Computed values

Task: estimate the ωB97X-D3(BJ) result for the gas-phase exchange reaction of (TMEDA)NiCl2 with Si2H6 yielding (TMEDA)NiHCl and SiH3SiH2Cl (tmeda: tetramethylethylenediamine) (remark: a ground state's spin is unsure).
Answer: ΔS_rxn at 298 K and 1 bar 24.8 J/(mol K) and change in zero-point energy on reaction -2.1 kJ mol⁻¹